DFT results

DFT (PBEsol) gives orthorhombic CdPdSi (Fmmm) (at 3 GPa) a maximum first-shell Pd–neighbour separation r_max of 2.732 Å and a ΔV/V of -2.273 %.
MACE-MPA-0 (machine-learned potential) gives NdIr3B2 (P6/mmm) (-2.4% uniaxial strain along [11-20]) a cell volume per atom of 13.7 Å3/atom.
r2SCAN meta-GGA gives BaMgTe2O7 (Ama2) (-3% uniaxial strain along [100]) a strain energy of 8.437 meV per atom and a σ (uniaxial, tension positive) of -6.291 GPa.
PET-MAD-S 1.6 (machine-learned potential) gives monoclinic Sn2Cu5Ag4Sb (Cm) (-3% biaxial strain in the (001) plane) (remark: doubtful: it relaxed to a cell whose proportions differ from the given one's by over 8%) a strain energy of 6.115 meV per atom and an average in-plane stress (tensile positive) of -1.944 GPa.
HSE06@PBE gives Ba2STe (R-3m) a computed bandgap energy of 2.30 eV.
PBE+D3(BJ) gives hexagonal NbWO4 (P-6m2) (-1% biaxial strain in the (0001) plane) a density of electronic states g(E) within roughly 0.2 eV on either side of the Fermi level of 0.438 states/eV per atom, a strain energy of 4.886 meV per atom and an average in-plane stress (tensile positive) of -6.420 GPa.
PW91 predicts that gamma-Ge3N4 (Fd-3m) has a relative total energy (P63/m phase taken as zero) of 71.51 meV per atom.
DFT (PBEsol) predicts that tetragonal Pd5PtMn2 (P4/mmm) (on the lattice of Mn2PtNi5) has a net magnetization of 0.96 μ_B/atom.